With HSE06 on r²SCAN geometries, we obtain for an In atom (bonded to 5 O at 2.05 to 2.23 Å) in amorphous InGaZnO4 with a low mass density of 5.24 g cm⁻³ (sample 8, generated by quenching, no defect introduced) (remark: such values missed their lab check, which had only other elements; a learned potential made the glass) a quadrupole coupling constant C_Q of ¹¹⁵In of 256 MHz.